DFT results

At the rev-vdW-DF2 level, CH$_{2}$CCH$_{2}$/IrAl(110) with mixed Al/Ir termination (remark: this method missed its lab check on binding energies) shows a harmonic ΔG$_{ads}$ at 200 °C, 10 Pa of -0.44 eV, a harmonic ΔG$_{ads}$ at 300 °C, 10 Pa of -0.17 eV and a harmonic ΔG$_{ads}$ at 400 °C, 10 Pa of 0.10 eV.

At the optB88-vdW//rev-vdW-DF2 level, SiI$_{3}$N(C(CH$_{3}$)(NCH(CH$_{3}$)$_{2}$))(CH(CH$_{3}$)$_{2}$)(ad) on the (111) face of NiSi ending in a mixed Ni–Si layer (remark: the same calculation in rev-vdW-DF2 missed its lab check on binding energies; a lower, chelated state may have been missed) shows a harmonic ΔG$_{ads}$ at 200 °C, 10 Pa of 0.69 eV, a harmonic ΔG$_{ads}$ at 300 °C, 10 Pa of 1.02 eV and a harmonic ΔG$_{ads}$ at 400 °C, 10 Pa of 1.34 eV.